Relaxed structures from a DFT study of a Si vacancy near the interface of SiO2 on the polar faces of 4H-SiC (model 4)

They can include metastable forms and reference structures, such as a clean host or a free molecule. Learned potentials proposed many of the starting structures, and made any amorphous part.

A periodic cell (C92H8O62Si117, charge -3, net moment 1 μB), relaxed in HSE06:
279
Lattice="11.0972 0 0 -0.4268 11.089 0 -0.2095 -0.4619 25.8273" pbc="T T T"
C 10.215 9.207 0.568
C 1.649 0.384 0.73
C 9.736 1.117 0.73
C 6.712 1.913 0.698
C 0.764 3.325 0.723
C 8.883 4.117 0.663
C 7.179 9.952 0.683
C 3.772 2.564 0.848
C 5.922 4.708 0.83
C 2.953 5.519 0.784
C -0.045 6.273 0.766
C 8.046 7.024 0.813
C 5.071 7.729 0.843
C 2.189 8.548 0.768
C 4.184 10.655 0.755
Si 6.324 0.14 1.284
Si 8.45 2.363 1.329
Si 1.684 6.773 1.327
Si 9.773 7.512 1.342
Si 0.815 9.732 1.345
Si 8.918 10.453 1.286
Si 3.357 0.831 1.415
Si 0.349 1.6 1.369
Si 2.486 3.808 1.389
Si 10.597 4.567 1.37
Si 7.625 5.299 1.409
Si 4.645 6 1.397
Si 6.769 8.234 1.416
Si 5.445 3.048 1.55
Si 3.84 8.962 1.555
C 6.361 0.122 3.179
C 0.364 1.594 3.235
C 8.472 2.345 3.226
C 10.605 4.551 3.25
C 1.664 6.774 3.204
C 9.769 7.519 3.234
C 0.799 9.713 3.223
C 8.916 10.453 3.194
C 3.363 0.837 3.278
C 2.495 3.803 3.272
C 7.628 5.288 3.284
C 4.659 6.011 3.283
C 6.778 8.251 3.284
C 5.48 3.052 3.371
C 3.811 8.979 3.364
Si 1.66 0.34 3.884
Si 9.756 1.096 3.862
Si 6.779 1.814 3.914
Si 3.759 2.555 3.94
Si 0.788 3.314 3.892
Si 8.908 4.054 3.897
Si 5.923 4.792 3.937
Si 2.927 5.542 3.893
Si -0.038 6.289 3.874
Si 8.065 7.024 3.898
Si 5.077 7.748 3.945
Si 10.197 9.236 3.876
Si 7.199 9.987 3.875
Si 2.081 8.49 3.963
Si 4.229 10.714 3.978
C 1.505 0.495 5.7
C 2.03 8.382 5.732
C 4.348 10.766 5.742
C 9.741 1.098 5.755
C 6.793 1.859 5.792
C 3.786 2.57 5.799
C 0.79 3.327 5.77
C 8.909 4.052 5.777
C 5.931 4.799 5.802
C 2.945 5.525 5.77
C -0.081 6.269 5.757
C 8.055 7.014 5.777
C 5.072 7.755 5.8
C 10.188 9.23 5.754
C 7.222 9.969 5.764
Si 8.043 0.604 6.403
Si 5.064 1.296 6.403
Si 2.086 2.083 6.414
Si 10.188 2.815 6.399
Si 7.211 3.56 6.414
Si 4.209 4.296 6.394
Si 1.223 5.058 6.374
Si 9.337 5.777 6.388
Si 6.336 6.534 6.413
Si 3.316 7.316 6.379
Si 0.415 8.017 6.374
Si 8.488 8.749 6.386
Si 5.455 9.524 6.392
Si 10.612 10.946 6.4
C -0.062 -0.115 8.289
C 8.053 0.611 8.31
C 5.077 1.349 8.312
C 2.072 2.107 8.294
C 10.185 2.82 8.309
C 7.21 3.564 8.317
C 4.216 4.302 8.278
C 1.221 5.048 8.267
C 9.329 5.779 8.286
C 6.336 6.524 8.3
C 3.354 7.269 8.281
C 0.362 8.009 8.283
C 8.475 8.748 8.286
C 5.496 9.492 8.309
C 2.5 10.247 8.425
Si 2.091 8.562 8.85
Si 1.693 0.348 8.874
Si 9.757 1.089 8.931
Si 6.767 1.835 8.931
Si 3.79 2.571 8.883
Si 0.799 3.332 8.908
Si 8.918 4.06 8.927
Si 5.914 4.793 8.901
Si 2.936 5.544 8.865
Si -0.05 6.285 8.872
Si 8.041 7.019 8.882
Si 5.046 7.776 8.896
Si 10.191 9.25 8.88
Si 7.193 9.977 8.922
Si 4.158 10.702 8.897
C 2.937 5.511 10.748
C 1.641 0.417 10.786
C 6.781 1.846 10.845
C 3.791 2.575 10.768
C 0.788 3.346 10.819
C 8.922 4.066 10.844
C 5.909 4.786 10.797
C -0.053 6.27 10.759
C 8.036 7.016 10.762
C 5.055 7.767 10.813
C 2.077 8.479 10.783
C 10.187 9.261 10.774
C 7.211 9.984 10.843
C 9.744 1.097 10.854
C 4.23 10.711 10.867
Si 1.669 6.755 11.342
Si 9.765 7.519 11.312
Si 0.823 9.762 11.335
Si 3.363 0.872 11.414
Si 0.365 1.611 11.412
Si 5.466 3.056 11.43
Si 2.524 3.786 11.399
Si 7.611 5.291 11.401
Si 4.622 6.032 11.377
Si 6.77 8.257 11.414
Si 6.348 0.119 11.475
Si 8.481 2.346 11.479
Si 10.628 4.589 11.479
Si 3.753 8.984 11.456
Si 8.916 10.447 11.5
C 9.755 7.513 13.136
C 1.701 6.688 13.196
C 0.851 9.808 13.194
C 3.405 1.042 13.35
C 0.344 1.622 13.282
C 2.64 3.662 13.313
C 7.573 5.278 13.294
C 4.604 6.031 13.26
C 6.78 8.248 13.319
C 6.357 0.126 13.392
C 8.465 2.363 13.416
C 5.307 3.012 13.359
C 10.654 4.615 13.5
C 3.734 8.976 13.46
C 8.925 10.415 13.55
Si 1.671 0.427 13.848
C 3.778 2.576 13.774
Si 8.104 7.021 13.798
Si 0.862 3.291 13.95
Si 5.817 4.776 13.87
Si 2.935 5.458 13.851
Si 0.006 6.483 13.918
Si 5.085 7.714 13.909
Si 1.905 8.428 13.904
Si 10.357 9.109 13.92
Si 9.779 1.111 13.994
Si 6.731 1.864 13.993
Si 8.872 4.118 14.004
Si 4.187 10.759 13.951
Si 7.14 9.941 14.052
H 3.761 2.595 14.866
C 0.384 8.017 15.135
O 8.431 6.987 15.422
O 1.5 0.453 15.51
O 5.663 4.897 15.511
O 2.826 5.423 15.498
O 5.361 7.504 15.537
O 10.051 1.213 15.638
O 6.918 1.928 15.638
O 0.884 3.03 15.606
O 8.62 4.359 15.641
O 4.239 10.675 15.608
O 6.757 9.857 15.694
Si 0.469 1.544 16.146
H 0.39 8.082 16.215
Si 8.456 5.754 16.465
Si 5.611 6.205 16.476
Si 5.435 10.21 16.592
Si 2.904 5.494 17.093
Si 6.711 1.837 17.222
O 7.043 6.025 17.278
O 9.772 5.762 17.403
O 1.45 6.096 17.525
O 4.311 6.256 17.458
O 6.233 0.35 17.57
O 5.517 2.856 17.586
O 0.566 1.463 17.745
O 4.847 9.205 17.757
O 3.194 4.117 17.9
O 7.995 2.007 18.217
Si -0.02 6.22 18.212
Si 4.467 3.441 18.649
O -0.336 7.776 18.56
O 10.502 10.39 19.127
Si 0.24 0.883 19.203
Si 4.572 9.631 19.304
O 3.933 -0.251 19.478
O 3.746 2.299 19.487
O 0.051 5.264 19.541
Si -0.022 8.96 19.61
O 5.397 4.318 19.67
O 10.105 1.766 19.797
Si 8.485 1.953 19.771
O 1.577 9.02 19.761
O 5.952 9.991 20.009
O 1.584 0.953 20.109
Si 3.202 0.989 20.201
O 2.253 6.483 20.222
O 4.017 8.379 20.178
O 7.913 3.362 20.378
Si 2.523 8.032 20.623
O 7.947 0.748 20.728
Si 6.44 3.892 20.849
Si 1.084 5.478 20.75
O 8.243 9.27 20.946
O 10.561 8.504 21.072
Si 7.052 10.333 21.099
O 1.796 4.174 21.392
O 5.793 2.612 21.581
O 8.586 6.758 21.742
O 3.641 1.112 21.763
Si 9.155 8.27 21.817
O 6.566 5.149 21.85
O 0.394 6.205 22.015
O 2.144 8.214 22.196
Si 4.572 2.188 22.53
O 6.536 10.058 22.608
Si 7.498 6.103 22.761
O 3.781 3.543 22.922
Si 2.422 4.376 22.898
Si 1.381 7.038 23.035
O 2.592 5.954 23.29
O 6.628 7.373 23.357
O 9.2 8.585 23.409
Si 6.231 8.935 23.755
O 5.206 1.582 23.887
O 8.237 5.164 23.886
O 4.628 9.03 23.956
O 0.994 1.424 24.128
O 7.645 2.56 24.06
O 10.115 3.243 24.108
O 1.452 3.908 24.061
O -0.013 10.063 24.088
O 2.967 -0.357 24.158
O 0.315 7.474 24.159
Si 10.375 8.693 24.548
Si 8.651 3.725 24.613
Si 1.478 0 24.719
Si 0.466 2.835 24.72
Si 6.272 2.29 24.897
Si 3.461 9.617 24.914
O 7.034 9.422 25.063
O 5.752 3.847 25.246
O 2.441 8.325 25.212
H 9.527 0.665 25.459
H 2.797 5.054 25.524
H -0.275 5.794 25.501
H 3.63 2.114 25.584
H 7.797 6.558 25.551
H 4.803 7.271 25.58

A periodic cell (C92H8O62Si117, charge -4), relaxed in HSE06:
279
Lattice="11.0972 0 0 -0.4268 11.089 0 -0.2095 -0.4619 25.8273" pbc="T T T"
C 10.212 9.212 0.573
C 1.643 0.39 0.732
C 9.729 1.12 0.724
C 6.706 1.915 0.699
C 0.76 3.332 0.719
C 8.878 4.12 0.663
C 7.174 9.956 0.689
C 5.916 4.711 0.832
C 2.947 5.522 0.786
C -0.05 6.278 0.767
C 8.042 7.029 0.814
C 5.067 7.733 0.846
C 2.183 8.553 0.773
C 4.178 10.659 0.76
C 3.766 2.565 0.851
Si 6.318 0.142 1.293
Si 8.446 2.365 1.335
Si 1.679 6.777 1.336
Si 9.769 7.517 1.348
Si 8.915 10.459 1.294
Si 3.346 0.834 1.433
Si 0.34 1.607 1.376
Si 2.48 3.811 1.397
Si 10.594 4.572 1.376
Si 7.62 5.303 1.413
Si 4.639 6.003 1.403
Si 6.765 8.237 1.422
Si 0.814 9.741 1.365
Si 5.438 3.051 1.555
Si 3.834 8.965 1.564
C 6.356 0.124 3.183
C 0.354 1.603 3.223
C 8.464 2.349 3.227
C 10.599 4.558 3.25
C 1.662 6.778 3.208
C 9.766 7.524 3.236
C 0.799 9.721 3.234
C 8.914 10.457 3.196
C 3.354 0.837 3.288
C 2.489 3.805 3.274
C 7.623 5.292 3.285
C 4.655 6.012 3.285
C 6.776 8.254 3.287
C 5.474 3.055 3.372
C 3.809 8.979 3.369
Si 9.757 1.103 3.869
Si 6.772 1.816 3.919
Si 3.751 2.549 3.948
Si 0.78 3.311 3.9
Si 8.905 4.057 3.899
Si 5.919 4.793 3.941
Si 2.922 5.541 3.898
Si -0.041 6.295 3.879
Si 8.064 7.028 3.901
Si 10.202 9.244 3.884
Si 7.198 9.991 3.88
Si 1.646 0.354 3.96
Si 5.074 7.749 3.951
Si 2.079 8.498 3.978
Si 4.218 10.715 3.991
C 1.537 0.465 5.724
C 2.044 8.356 5.74
C 4.37 10.753 5.749
C 9.718 1.102 5.757
C 6.779 1.859 5.796
C 3.775 2.56 5.801
C 0.784 3.349 5.773
C 8.903 4.056 5.777
C 5.928 4.796 5.804
C 2.949 5.515 5.773
C -0.083 6.281 5.761
C 8.056 7.016 5.779
C 5.077 7.748 5.803
C 10.197 9.241 5.755
C 7.229 9.965 5.767
Si -0.014 -0.107 6.365
Si 8.039 0.607 6.397
Si 5.05 1.288 6.401
Si 2.051 2.035 6.379
Si 10.189 2.814 6.388
Si 7.208 3.557 6.41
Si 4.203 4.279 6.391
Si 1.219 5.061 6.369
Si 9.338 5.779 6.385
Si 6.339 6.53 6.411
Si 3.322 7.301 6.38
Si 0.423 8.029 6.372
Si 8.503 8.756 6.382
Si 5.466 9.518 6.391
C -0.06 -0.114 8.28
C 8.053 0.609 8.31
C 5.077 1.343 8.314
C 2.07 2.103 8.284
C 10.185 2.819 8.306
C 7.212 3.56 8.317
C 4.218 4.295 8.279
C 1.223 5.047 8.268
C 9.332 5.777 8.286
C 6.34 6.519 8.302
C 3.361 7.258 8.285
C 0.367 8.008 8.285
C 8.481 8.746 8.286
C 5.506 9.484 8.312
C 2.515 10.231 8.45
Si 1.698 0.342 8.845
Si 2.1 8.554 8.846
Si 9.764 1.085 8.918
Si 6.767 1.83 8.925
Si 3.783 2.562 8.87
Si 0.804 3.325 8.895
Si 8.921 4.056 8.919
Si 5.914 4.788 8.896
Si 2.938 5.536 8.861
Si -0.046 6.285 8.867
Si 8.046 7.018 8.876
Si 5.051 7.771 8.892
Si 10.199 9.257 8.867
Si 7.199 9.975 8.916
Si 4.165 10.692 8.893
C 2.939 5.505 10.749
C 1.646 0.411 10.779
C 6.784 1.842 10.846
C 3.793 2.57 10.764
C 0.79 3.342 10.817
C 8.924 4.063 10.842
C 5.912 4.782 10.797
C -0.05 6.267 10.759
C 8.04 7.013 10.762
C 5.06 7.762 10.815
C 2.08 8.469 10.788
C 10.192 9.258 10.771
C 7.217 9.981 10.844
C 9.747 1.095 10.851
C 4.239 10.707 10.874
Si 1.671 6.749 11.34
Si 9.77 7.517 11.306
Si 0.828 9.759 11.326
Si 3.365 0.866 11.405
Si 0.371 1.605 11.402
Si 5.467 3.051 11.424
Si 2.526 3.78 11.393
Si 7.614 5.288 11.395
Si 4.624 6.028 11.373
Si 6.774 8.255 11.409
Si 3.756 8.981 11.45
Si 6.354 0.115 11.473
Si 8.485 2.342 11.473
Si 10.632 4.584 11.471
Si 8.922 10.445 11.491
C 9.758 7.51 13.134
C 1.704 6.683 13.198
C 0.855 9.804 13.192
C 3.408 1.039 13.347
C 0.347 1.618 13.28
C 2.643 3.657 13.311
C 7.577 5.275 13.294
C 4.607 6.027 13.261
C 6.783 8.245 13.319
C 6.363 0.123 13.395
C 8.468 2.36 13.416
C 5.31 3.008 13.357
C 10.657 4.611 13.499
C 3.737 8.972 13.461
C 8.929 10.411 13.552
Si 1.675 0.422 13.842
C 3.78 2.572 13.773
Si 2.938 5.453 13.845
Si 8.107 7.018 13.792
Si 0.865 3.287 13.943
Si 5.821 4.771 13.865
Si 0.009 6.478 13.915
Si 5.087 7.711 13.904
Si 1.908 8.424 13.899
Si 10.361 9.107 13.915
Si 4.19 10.756 13.944
Si 9.783 1.107 13.988
Si 6.735 1.862 13.987
Si 8.876 4.115 13.998
Si 7.145 9.938 14.049
H 3.764 2.59 14.865
C 0.385 8.014 15.133
O 8.431 6.987 15.42
O 1.504 0.45 15.508
O 5.669 4.892 15.509
O 2.832 5.417 15.497
O 5.364 7.501 15.537
O 10.052 1.211 15.636
O 6.919 1.93 15.637
O 0.887 3.029 15.604
O 8.627 4.356 15.641
O 4.241 10.675 15.607
O 6.761 9.854 15.697
Si 0.471 1.542 16.137
H 0.393 8.082 16.213
Si 8.459 5.753 16.459
Si 5.616 6.201 16.47
Si 5.437 10.209 16.587
Si 2.908 5.494 17.088
Si 6.711 1.836 17.218
O 7.047 6.021 17.277
O 9.774 5.765 17.403
O 1.455 6.098 17.524
O 4.318 6.252 17.457
O 6.233 0.349 17.569
O 5.517 2.854 17.589
O 0.566 1.462 17.741
O 4.847 9.207 17.757
O 3.194 4.118 17.902
O 7.993 2.006 18.218
Si -0.016 6.223 18.208
Si 4.468 3.444 18.648
O -0.331 7.779 18.56
O 10.502 10.392 19.126
Si 0.239 0.885 19.198
Si 4.574 9.636 19.302
O 3.935 -0.245 19.479
O 3.745 2.303 19.487
O 0.055 5.27 19.54
Si -0.022 8.963 19.611
O 5.398 4.321 19.669
O 10.104 1.766 19.794
Si 8.482 1.953 19.772
O 1.576 9.028 19.764
O 5.954 9.993 20.007
O 1.583 0.956 20.105
Si 3.202 0.993 20.202
O 2.255 6.492 20.218
O 4.016 8.387 20.179
O 7.912 3.362 20.378
Si 2.523 8.039 20.625
O 7.945 0.75 20.731
Si 1.087 5.486 20.75
Si 6.439 3.896 20.851
O 8.244 9.276 20.95
O 10.558 8.507 21.072
Si 7.05 10.335 21.104
O 1.8 4.181 21.386
O 5.788 2.616 21.579
O 8.584 6.764 21.745
O 3.639 1.117 21.763
O 6.567 5.155 21.845
Si 9.155 8.275 21.825
O 0.398 6.213 22.013
O 2.144 8.22 22.197
Si 4.569 2.192 22.535
O 6.528 10.058 22.608
Si 7.496 6.108 22.765
O 3.777 3.547 22.92
Si 2.417 4.381 22.899
Si 1.381 7.046 23.042
O 2.592 5.959 23.286
O 6.622 7.378 23.352
O 9.199 8.593 23.413
Si 6.221 8.938 23.762
O 5.205 1.585 23.887
O 8.235 5.165 23.882
O 1.437 3.915 24.048
O 4.618 9.035 23.955
O 0.996 1.43 24.126
O 7.637 2.565 24.058
O 10.108 3.24 24.103
O -0.015 10.069 24.087
O 2.963 -0.355 24.158
O 0.308 7.48 24.155
Si 8.648 3.725 24.619
Si 10.374 8.703 24.56
Si 1.475 0.006 24.728
Si 0.461 2.837 24.724
Si 6.269 2.293 24.905
Si 3.454 9.622 24.924
O 7.026 9.423 25.064
O 5.748 3.851 25.245
O 2.433 8.33 25.212
H 9.512 0.664 25.454
H 2.792 5.056 25.527
H -0.28 5.798 25.502
H 3.621 2.11 25.587
H 7.794 6.564 25.553
H 4.797 7.274 25.583
